SrIr4In6 (I-42m); r²SCAN; Bader volume averaged over Sr sites: 19.3 Å^3; Bader volume averaged over Ir sites: 23.7 Å^3; Bader volume averaged over In sites: 21.5 Å^3
monoclinic C6H12MnN8O2 (C2/c, no. 15); r2SCAN+rVV10; Bader volume averaged over Mn sites: 9.8 Å^3; Bader volume averaged over C sites: 9.0 Å^3; Bader volume averaged over O sites: 17.3 Å^3; Bader volume averaged over N sites: 14.2 Å^3; Bader volume averaged over H sites: 5.2 Å^3
orthorhombic BaAcMnS4 (Cmcm, no. 63); r²SCAN; Bader volume averaged over Ba sites: 25.4 Å^3; Bader volume averaged over Mn sites: 9.6 Å^3; Bader volume averaged over Ac sites: 25.2 Å^3; Bader volume averaged over S sites: 27.7 Å^3
DyNiGa2 (Cmcm); r²SCAN; Bader volume averaged over Dy sites: 16.6 Å^3; Bader volume averaged over Ni sites: 15.7 Å^3; Bader volume averaged over Ga sites: 17.8 Å^3
Gd2AlSiI2 (P3m1); r2SCAN+rVV10; Bader volume averaged over Gd sites: 19.1 Å^3; Bader volume averaged over Al sites: 13.6 Å^3; Bader volume averaged over Si sites: 31.2 Å^3; Bader volume averaged over I sites: 44.7 Å^3
hexagonal Mn3Cu4Ge2 (P-62m, no. 189); r²SCAN; Bader volume averaged over Mn sites: 11.6 Å^3; Bader volume averaged over Cu sites: 12.9 Å^3; Bader volume averaged over Ge sites: 16.5 Å^3
monoclinic RhPd2Pt8 (C2/m, no. 12); r²SCAN; Bader volume averaged over Rh sites: 13.3 Å^3; Bader volume averaged over Pd sites: 13.8 Å^3; Bader volume averaged over Pt sites: 15.7 Å^3
Re3As7 (Im-3m); r²SCAN; Bader volume averaged over Re sites: 15.5 Å^3; Bader volume averaged over As sites: 17.6 Å^3
orthorhombic La5Ag2C2 (Pbam, no. 55); r²SCAN; Bader volume averaged over La sites: 27.9 Å^3; Bader volume averaged over Ag sites: 37.2 Å^3; Bader volume averaged over C sites: 15.9 Å^3
orthorhombic LaCu6Al6 (Immm, no. 71); r²SCAN; Bader volume averaged over La sites: 20.6 Å^3; Bader volume averaged over Cu sites: 16.2 Å^3; Bader volume averaged over Al sites: 12.5 Å^3
V2WCr6 (R-3); r²SCAN; Bader volume averaged over V sites: 11.5 Å^3; Bader volume averaged over W sites: 18.9 Å^3; Bader volume averaged over Cr sites: 12.8 Å^3
Ta3WMo8 (P1); r²SCAN; Bader volume averaged over Ta sites: 15.2 Å^3; Bader volume averaged over W sites: 17.9 Å^3; Bader volume averaged over Mo sites: 16.3 Å^3